Simulation summary

## Fe2NiZnN in P4/mmm
HSE06 hybrid DFT results
net moment: 1.1 μB/atom

## Al₃Cu₈CoTi₄ in P4/mmm, tetragonal, external pressure of 12 GPa
r2SCAN meta-GGA results
net moment: 0.3 μB/atom